We ran HSE06-D3(BJ)//r2SCAN+rVV10 on the reaction O-H* + O-AlMe(OiPr)* → (O)2Al(OiPr)* + CH4 (later ligand exchange; following O-H* + AlMe2(OiPr) → O-AlMe(OiPr)* + CH4; the grafted Al is bonded to one O and one OH of the surface) on hydroxylated α-cristobalite SiO2(101) (single silanols, 4.9 OH/nm²) (simulation cell of area 1.63 nm²) (remark: r2SCAN+rVV10 missed its lab check on barriers) and found that its activation energy Ea is 0.84 eV and its activation barrier for the reverse reaction, starting from the adsorbed products is 1.48 eV.